Calculated properties

G0W0@ωB97X-D3(BJ)//ωB97X-D3(BJ) gives gaseous IrCp(C2Me2) (name: (2-butyne)(cyclopentadienyl)iridium) (remark: not checked against measurements) a binding energy of occupied level 13 (counted from the highest, with levels of like energy grouped) of 14.7 eV, a binding energy of occupied level 14 (counted from the highest, with levels of like energy grouped) of 16.0 eV, a binding energy of occupied level 15 (counted from the highest, with levels of like energy grouped) of 17.7 eV, a binding energy of occupied level 16 (counted from the highest, with levels of like energy grouped) of 18.1 eV, a binding energy of occupied level 17 (counted from the highest, with levels of like energy grouped) of 21.4 eV and a binding energy of occupied level 18 (counted from the highest, with levels of like energy grouped) of 22.9 eV.
G0W0@ωB97X-D3(BJ)//ωB97X-D3(BJ) gives gaseous MoCp(OMe) (name: (cyclopentadienyl)(methoxo)molybdenum) (remark: not checked against measurements) a binding energy of occupied level 13 (counted from the highest, with levels of like energy grouped) of 18.0 eV, a binding energy of occupied level 14 (counted from the highest, with levels of like energy grouped) of 21.8 eV, a binding energy of occupied level 15 (counted from the highest, with levels of like energy grouped) of 22.5 eV, a binding energy of occupied level 16 (counted from the highest, with levels of like energy grouped) of 26.8 eV and a binding energy of occupied level 17 (counted from the highest, with levels of like energy grouped) of 29.9 eV.
G0W0@ωB97X-D3(BJ)//ωB97X-D3(BJ) gives gaseous Ga(acac)2 (name: bis(acetylacetonato)gallium) (remark: not checked against measurements) a binding energy of occupied level 13 (counted from the highest, with levels of like energy grouped) of 12.4 eV, a binding energy of occupied level 14 (counted from the highest, with levels of like energy grouped) of 12.8 eV, a binding energy of occupied level 15 (counted from the highest, with levels of like energy grouped) of 13.2 eV, a binding energy of occupied level 16 (counted from the highest, with levels of like energy grouped) of 13.4 eV, a binding energy of occupied level 17 (counted from the highest, with levels of like energy grouped) of 13.4 eV and a binding energy of occupied level 18 (counted from the highest, with levels of like energy grouped) of 13.4 eV.
G0W0@ωB97X-D3(BJ)//ωB97X-D3(BJ) predicts that gaseous MoCpCl2 (name: dichloro(cyclopentadienyl)molybdenum) (remark: not checked against measurements) has a binding energy of occupied level 13 (counted from the highest, with levels of like energy grouped) of 12.0 eV, a binding energy of occupied level 14 (counted from the highest, with levels of like energy grouped) of 12.4 eV, a binding energy of occupied level 15 (counted from the highest, with levels of like energy grouped) of 14.5 eV, a binding energy of occupied level 16 (counted from the highest, with levels of like energy grouped) of 14.6 eV, a binding energy of occupied level 17 (counted from the highest, with levels of like energy grouped) of 15.2 eV and a binding energy of occupied level 18 (counted from the highest, with levels of like energy grouped) of 18.8 eV.
G0W0@ωB97X-D3(BJ)//ωB97X-D3(BJ) gives gaseous SiCl2(SMe2) (name: dichloro(dimethyl sulfide)silicon) a binding energy of occupied level 13 (counted from the highest, with levels of like energy grouped) of 16.4 eV and a binding energy of occupied level 14 (counted from the highest, with levels of like energy grouped) of 16.8 eV.
G0W0@ωB97X-D3(BJ)//ωB97X-D3(BJ) gives gaseous GeH2(iPr) (name: dihydrido(isopropyl)germanium) (remark: not checked against measurements) a binding energy of occupied level 13 (counted from the highest, with levels of like energy grouped) of 19.6 eV, a binding energy of occupied level 14 (counted from the highest, with levels of like energy grouped) of 22.5 eV and a binding energy of occupied level 15 (counted from the highest, with levels of like energy grouped) of 25.0 eV.
G0W0@ωB97X-D3(BJ)//ωB97X-D3(BJ) gives gaseous ZrCpBr2 (name: dibromo(cyclopentadienyl)zirconium) (remark: not checked against measurements) a binding energy of occupied level 13 (counted from the highest, with levels of like energy grouped) of 23.0 eV, a binding energy of occupied level 14 (counted from the highest, with levels of like energy grouped) of 23.3 eV, a binding energy of occupied level 15 (counted from the highest, with levels of like energy grouped) of 27.7 eV, a binding energy of occupied level 16 (counted from the highest, with levels of like energy grouped) of 36.6 eV and a binding energy of occupied level 17 (counted from the highest, with levels of like energy grouped) of 37.2 eV.
G0W0@ωB97X-D3(BJ)//ωB97X-D3(BJ) gives gaseous Rh(Me-amd)2 (name: bis(N,N'-dimethylacetamidinato)rhodium) (remark: not checked against measurements) a binding energy of occupied level 13 (counted from the highest, with levels of like energy grouped) of 10.1 eV, a binding energy of occupied level 14 (counted from the highest, with levels of like energy grouped) of 11.0 eV, a binding energy of occupied level 15 (counted from the highest, with levels of like energy grouped) of 11.3 eV, a binding energy of occupied level 16 (counted from the highest, with levels of like energy grouped) of 11.7 eV, a binding energy of occupied level 17 (counted from the highest, with levels of like energy grouped) of 12.1 eV and a binding energy of occupied level 18 (counted from the highest, with levels of like energy grouped) of 13.3 eV.
G0W0@ωB97X-D3(BJ)//ωB97X-D3(BJ) gives gaseous GaMe(OtBu) (name: (tert-butoxo)(methyl)gallium) (remark: not checked against measurements) a binding energy of occupied level 13 (counted from the highest, with levels of like energy grouped) of 22.0 eV, a binding energy of occupied level 14 (counted from the highest, with levels of like energy grouped) of 22.3 eV, a binding energy of occupied level 15 (counted from the highest, with levels of like energy grouped) of 24.5 eV, a binding energy of occupied level 16 (counted from the highest, with levels of like energy grouped) of 25.7 eV, a binding energy of occupied level 17 (counted from the highest, with levels of like energy grouped) of 25.8 eV and a binding energy of occupied level 18 (counted from the highest, with levels of like energy grouped) of 29.8 eV.
G0W0@ωB97X-D3(BJ)//ωB97X-D3(BJ) predicts that gaseous PtOF (name: fluorooxoplatinum) (remark: not checked against measurements; a ground state's spin is unsure) has a binding energy of occupied level 13 (counted from the highest, with levels of like energy grouped) of 31.5 eV and a binding energy of occupied level 14 (counted from the highest, with levels of like energy grouped) of 35.2 eV.
G0W0@ωB97X-D3(BJ)//ωB97X-D3(BJ) predicts that gaseous CoBr3 (name: cobalt tribromide) (remark: not checked against measurements) has a binding energy of occupied level 13 (counted from the highest, with levels of like energy grouped) of 13.4 eV, a binding energy of occupied level 14 (counted from the highest, with levels of like energy grouped) of 15.1 eV, a binding energy of occupied level 15 (counted from the highest, with levels of like energy grouped) of 15.8 eV, a binding energy of occupied level 16 (counted from the highest, with levels of like energy grouped) of 24.0 eV, a binding energy of occupied level 17 (counted from the highest, with levels of like energy grouped) of 24.5 eV and a binding energy of occupied level 18 (counted from the highest, with levels of like energy grouped) of 24.7 eV.